1. Ti5Ge3 [P63/mcm], -1% biaxial strain in the (0001) plane: PBEsol strain normal to the (0001) plane 0.424 %
2. Ni2Cu2InGa [P-6m2]: PBE formation energy -0.04 eV/atom
3. SnSi2GeO8 [C2]: r2SCAN volume 15.1 Å³/atom
4. YAl3N4 [P3m1]: PBE volume 12.4 Å³/atom
5. TiCo2Bi [Fm-3m]: r2SCAN computed band gap 0.00 eV
6. Hf2Zr2NbN5 [I4/mmm], at 10 GPa: PBE lattice constant a 3.166 Å, lattice constant c 22.51 Å, density 10.34 g/cm³, mean distance to the nearest neighbour 2.221 Å, shortest distance from Nb to its first shell of neighbours 2.239 Å, longest distance from Nb to its first shell of neighbours 2.248 Å
7. In2NP [P-6m2]: PBEsol (remark: doubtful) density of states within about 0.2 eV of the Fermi level 0.202 states/eV per atom
8. YZnFeO4 [R3m]: r2SCAN net magnetic moment 0.70 μB/atom
9. NiCoSi2 [P4/mmm]: PBE density 6.542 g/cm³, mean distance to the nearest neighbour 2.420 Å, lattice constant a 2.800 Å, lattice constant c 5.625 Å, mean distance from the Ni site to its 14 nearest neighbours 2.600 Å
10. AlMoCo6 [P-6m2], +0.8% biaxial strain in the (11-20) plane: SevenNet-l3i5 (machine-learned potential) volume 11.5 Å³/atom
11. GaAl3N4 [P-43m], +2% biaxial strain in the (001) plane, other dimensions held: PET-OMAD-S (machine-learned potential) energy relative to the unstrained cell 10.99 meV/atom, mean in-plane stress, positive in tension 7.876 GPa
12. PbHgSeTe [R3m]: PBEsol density of states within about 0.2 eV of the Fermi level 0.292 states/eV per atom, mean Fermi velocity 5.903 10⁵ m/s, shear modulus (Hill average) 11.17 GPa, Young's modulus (Hill average) 31.15 GPa, elastic constant C11 63.53 GPa, elastic constant C12 43.40 GPa
13. In3AsSb2 [I-4m2]: r2SCAN volume 32.7 Å³/atom
14. Zr3Tl [Pm-3n]: LDA density of states within about 0.2 eV of the Fermi level 0.955 states/eV per atom
15. barium tellurate [F-43m]: PBE mean electron effective mass 0.37 m_e
16. Pb2HfTiO6 [P4/mmm]: PBEsol hole mass (harmonic mean over directions) 0.428 m_e